formula	space group	system	functional	remark	formation energy E_f [eV]
La2Pt4InSi3	P-4m2	neutral In-on-Pt antisite (site 2 of 3), 30-atom cell, from the pure elements	r²SCAN	-	1.68
MgAgSe2O6	C2/m	neutral oxygen self-interstitial (O_i), 30-atom cell, chemical potentials of the pure elements	mBEEF	doubtful: it includes the strain energy of another functional's geometry	-0.49